Simulation summary

Al3NiZnIrZr3 [No. 174] was studied in PET-OMat-S (machine-learned potential) (remark: doubtful: it relaxed to a cell whose proportions differ from the given one's by over 8%), where its bulk modulus equals 127 GPa.

Within MS-PBEl, MoPt [P4/nmm] is found to have a volume of 15.2 Å³ per atom.

Within PBEsol, GaAg2ScS4 [No. 82] is found to have a hole mass (harmonic mean over directions) of 2.086 m_e, a shear modulus (Hill average) of 13.31 GPa, a Young's modulus (Hill average) of 37.53 GPa, an elastic constant C11 of 78.07 GPa and an elastic constant C12 of 62.43 GPa.

ordered Hg0.2Zn0.8Te [No. 160] (-1.5% axial strain in the [1-100] direction) was studied in HSE06, where its mean transverse strain equals 0.431 %.

HfNb2N [P4/nmm] was studied in HSE12s (remark: without LO-TO splitting), where its highest zone-center phonon equals 552 cm⁻¹.

Within r2SCAN, K2FeGeTe4 [I-42m] (-1% uniaxial strain along [001]) is found to have a largest spin moment on one atom of 3.503 μB, an energy relative to the unstrained cell of 0.586 meV/atom and a uniaxial stress, positive in tension of -0.572 GPa.

Within SevenNet-0 (machine-learned potential), Ga4Pb3SrO10 [No. 1] is found to have a formation energy of -1.68 eV per atom.

Within PBEsol, zinc telluride (ZnTe) (-1.6% axial strain in the [111] direction) is found to have a lowest optical phonon at the zone centre (negative if imaginary) of 183.5 cm⁻¹.